Calculated properties

Compound & Case & Method & Remark & Result \\
\hline
HCl* → Cl* + H* on Cl-precovered Rh(211) (5.6 Cl atoms/nm²) & 1.07 nm² cell & harmonic transition-state theory on optB88-vdW//rev-vdW-DF2 & the same calculation in rev-vdW-DF2 missed its lab check on clean surfaces' barriers & lg(k_fwd/s⁻¹) at 200 °C 12.4; lg(k_fwd/s⁻¹) at 300 °C 12.4; lg(k_fwd/s⁻¹) at 400 °C 12.5; log10 of the reverse rate coefficient in s⁻¹ per surface site at 300 °C, for unit coverages of the reacting species 8.6 \\
H-transfer step from adsorbed CH2C(O)CCHC to the Ir(100) surface, CH2C(O)CCHC* → CHC(O)CCHC* + H* & - & harmonic transition-state theory on RPBE//rev-vdW-DF2 & - & lg(k_fwd/s⁻¹) at 200 °C 12.3; lg(k_fwd/s⁻¹) at 300 °C 12.6; lg(k_fwd/s⁻¹) at 400 °C 12.8; log10 of the reverse rate coefficient in s⁻¹ per surface site at 300 °C, for unit coverages of the reacting species 6.6 \\
reaction Ru(Me-amd)2(CO)2* → Ru(Me-amd)2(CO)* + CO* on Ru(0001) precovered with 5.7 NH per nm² & 1.59 nm² cell, Me-amd: N,N'-dimethylacetamidinate & harmonic transition-state theory on r²SCAN+rVV10//rev-vdW-DF2 & the same calculation in rev-vdW-DF2 missed its lab check on clean surfaces' barriers; may be too fast, as any rise to the separated fragments isn't counted & lg(k_fwd/s⁻¹) at 200 °C 10.9; lg(k_fwd/s⁻¹) at 300 °C 11.3; lg(k_fwd/s⁻¹) at 400 °C 11.6; log10 of the reactive uptake coefficient at 300 °C, excluding site blocking by the layer 0.0 \\
dissociation of adsorbed MoF5 into adsorbed MoF4 and F on CO-precovered Mo(110) (10.7 CO per nm²) & 1.12 nm² cell & harmonic transition-state theory on r²SCAN+rVV10//rev-vdW-DF2 & the same calculation in rev-vdW-DF2 missed its lab check on clean surfaces' barriers; may be too fast, as any rise to the separated fragments isn't counted & lg(k_fwd/s⁻¹) at 200 °C 8.2; lg(k_fwd/s⁻¹) at 300 °C 8.9; lg(k_fwd/s⁻¹) at 400 °C 9.5 \\